DFT results

GGA-PBEsol predicts that a (100)-oriented orthorhombic VCaO₃ surface (Pnma) (10.6 Å thin film) (remark: doubtful) has a surface energy per unit area of 1.19 J m⁻².